Simulation summary

[r2SCAN] monoclinic Nb4CS5 (C2/m, no. 12): cell volume per atom = 17 Å³/atom
[r²SCAN+rVV10] monoclinic CaNTe (P21/c, no. 14): cell volume per atom = 30 Å³/atom